DFT results

r2SCAN+rVV10 gives the reaction O-InMe2* + MeNH2 → O-InMe(NHMe)* + CH4 (co-reactant's ligand exchange; following O-H* + InMe3 → O-InMe2* + CH4; the grafted In is bonded to one O and one OH of the surface) on α-cristobalite SiO$_{2}$(101) at a hydroxyl coverage of 4.9 nm⁻² (one OH per silanol Si) (slab area 1.63 nm² per cell) (remark: charges from the smooth valence density) a Bader charge of the reacting O atom at the transition state of -1.50 e, a Bader charge of the reacting In atom at the transition state of 1.60 e, a Bader charge of the reacting C atom at the transition state of -0.41 e and a Bader charge of the reacting N atom at the transition state of -1.27 e.